Simulation summary

formula; space group; case; functional; remark; result
Ta4SiSe8; F-43m; -; PET-MAD-S 1.6 (machine-learned potential); -; bulk modulus B 74 GPa
Cu₂HgS₃SeSn; Cm; -; HSE12; -; theoretical E_gap 0.97 eV
AlGa₂Ni₃ (112̄0); P3̄m1; 8.1 Å thick film; HSEsol; -; theoretical E_gap 0.00 eV
NiPtRu₆W₄; P1; -; MACE-MPA-0 (machine-learned potential); -; formation enthalpy 0.07 eV per atom
BaCoNiP₂; -; (100)-oriented slab, around 8 angstroms thick, outermost barium swapped out for strontium; GGA-PBEsol; -; theoretical E_gap 0.00 eV
TiHfTaSe6; Cm; -; r2SCAN+D3(BJ); -; density of states N(E) averaged over approximately EF ± 0.2 eV 0.386 states/eV per atom
lakargiite (CaO₃Zr); -; Ta substituting for Ca, 1-in-8 replacement; vdW-DF; -; "net spin magnetic moment per cell 1 Bohr magnetons; largest local magnetic moment (spin contribution) 0.561 Bohr magnetons"
RaAs2O6; P-31m; (10-11) surface, 10.4 Å film; r2SCAN+D3(BJ)-ATM; -; surface energy per unit area 0.67 J/m2
BaSr2CrF8; P-1; neutral Sr vacancy, 36-atom cell; PBEsol+DMFT; -; "max. long-lived d moment (PM state) 3.937 Bohr magnetons; maximum instantaneous local moment of a d shell 3.965 Bohr magnetons"
Au₂Ti; I4/mmm; Pb substituting for Ti, 1-in-9 replacement; r²SCAN; -; "cell parameter a 3.477 Å; unit-cell parameter c 8.621 Å; mean dopant-site bond length (CN = 10) 2.909 Å; change in average atomic volume 2.959 %"
C₆MoSi₄W; P3m1; B substituting for Si (site 1 of 4), 1-in-16 replacement; r²SCAN; -; "cell parameter a 3.085 Å; unit-cell parameter c 16.08 Å; mean dopant-site bond length (CN = 4) 1.758 Å; change in average atomic volume -1.256 %"
InSb; P3m1; Te substituting for In, 1-in-18 replacement; LDA; doubtful; "net spin magnetic moment per cell 0.242 Bohr magnetons; largest local magnetic moment (spin contribution) 0.067 Bohr magnetons"